Simulation summary

formula & symmetry & system & method & remark & result \\
\hline
additional O atom in a-Ti$_{35}$Al$_{15}$N$_{50}$ & - & mean over cells & DFT-r2SCAN & not checked against measurements; a most stable site has a host atom moved to another place, and a lower one may have been missed; a learned potential made the glass & zero-point correction to the solution energy at the most stable site (from triplet O2 gas) 0.04 eV \\
gaseous AuCl2 & - & name: gold dichloride & binary-encounter-Bethe (BEB) theory on Hartree-Fock orbitals with an ωB97M-V threshold & not checked against measurements; Hartree-Fock's electronic state may differ from DFT's & peak total electron-impact ionization cross section 10.7 Å²; electron energy at the peak of the ionization cross section 76 eV \\
reaction Mo(Cp)* + H* → Mo* + CpH* on Mo(111) & - & - & r2SCAN+rVV10//rev-vdW-DF2 & this method puts whole depositions too far uphill & reaction energy (each species adsorbed separately) 1.29 eV \\
Hf$_{0.5}$Zr$_{0.5}$O$_{2}$ in space group Pca2₁ (No. 29) & - & (011) film at -1% biaxial strain, one quasi-random Hf16Zr16O64 cell, single domain, axis 1 the long one and 3 along the polarization as counted from fluorite & DFT-PBEsol & not checked against measurements & piezoelectric constant d33,f of a clamped film (along its normal) -1.21 pm/V \\
zinc blende AlN with Ca on 12.5% of the cation sites and Hf on 12.5% of the cation sites & - & stress-free, one quasi-random Al36Ca6Hf6N48 cell & HSE06 on r2SCAN+rVV10 geometries & not checked against measurements & highest filled level relative to the wurtzite phase's (aligned at the anions) -0.30 eV; lowest empty level relative to the wurtzite phase's (aligned at the anions) -0.31 eV \\
a-InZnO (In:Zn = 1:5) & - & H atom (neighbours Zn at 1.71 Å (which has 3 O), In at 1.94 Å (4 O), Zn at 1.98 Å (3 O); nearest O at 2.66 and 2.69 Å; H at 2.12 Å) at an O vacancy holding two H (charge 0; as two H on metals; the missing O was bonded to 1 In and 3 Zn; nearest metals Zn at 2.0 Å, Zn at 2.1 Å, In at 2.4 Å, Zn at 2.6 Å and Zn at 2.6 Å) & LAK on r2SCAN geometries & such values missed their lab check, which had only other elements; a learned potential made the glass & quadrupole coupling C_Q of ²H 0.054 MHz; field-gradient asymmetry η 0.68 \\
pair of neutral Na and Mn atoms in vacuum & - & lowest electronic state found, spin-unrestricted & scalar-relativistic r2SCAN & spin-contaminated, so the true ground state's may differ & net number of unpaired spins (2.4 Å apart) 4 \\
disilicon dinitride oxide & Cmc2$_{1}$ & iron incorporated on the silicon sublattice & DD-RSH-CAM & - & distance from the Fe atom to its nearest neighbour, O (charge +2) 1.73 Å; displacement of the Fe atom from the lattice site (charge +2) 0.17 Å; distance from the Fe atom to its nearest neighbour, O (charge +1) 1.76 Å; displacement of the Fe atom from the lattice site (charge +1) 0.18 Å; distance from the Fe atom to its nearest neighbour, O (charge 0) 1.79 Å; displacement of the Fe atom from the lattice site (charge 0) 0.12 Å \\
gas-phase abstraction Pt(CH3)3Cp + H → Pt(CH2)(CH3)2Cp + H2 & - & - & ωB97M-V//ωB97X-D3(BJ) & - & Eckart tunneling factor at the highest transition state (100 °C) 4.3; Eckart tunneling factor at the highest transition state (200 °C) 2.4; Eckart tunneling factor at the highest transition state (300 °C) 1.8; Eckart tunneling factor at the highest transition state (400 °C) 1.6 \\
amorphous HfO$_{2}$ with 6.7×10¹⁴ OH/cm² & - & tetrakis(ethylmethylamido)hafnium adsorbed on a full inhibitor layer of (dimethylamino)trimethylsilane (bound by SiMe3(NMe2) + H* → SiC3H9* + C2H7N; 2.5 per nm²), less one molecule per cell,, 1.19 nm² cell & transition-state theory on optB88-vdW//r2SCAN+rVV10 & not checked against measurements; crowded by its periodic images; one patch of a glass that a learned potential made; with estimated vibrations & Arrhenius activation energy of molecular desorption (250 °C) 1.45 eV; log10 of the rate constant of molecular desorption in s⁻¹ (150 °C) 3.1; log10 of the rate constant of molecular desorption in s⁻¹ (250 °C) 6.4; log10 of the rate constant of molecular desorption in s⁻¹ (350 °C) 8.7 \\
ScAl & Pm-3m & Sc on Al's site & PBEsol + dilute-defect thermodynamics with r2SCAN vibrations & not checked against measurements & log10 of the equilibrium concentration per lattice site at 400 °C (stoichiometric crystal) -6.2; log10 of the equilibrium concentration per lattice site at 400 °C (0.2 at.% excess Al) -9.7; log10 of the equilibrium concentration per lattice site at 400 °C (0.2 at.% excess Sc) -2.7 \\
the gas-phase dissociative ionization e⁻ + SiHClBr → SiHBr + Cl⁺ + 2 e⁻ & - & - & r2SCAN-D4//ωB97X-D3(BJ) & not checked against measurements & thermochemical threshold energy at 0 K 16.68 eV \\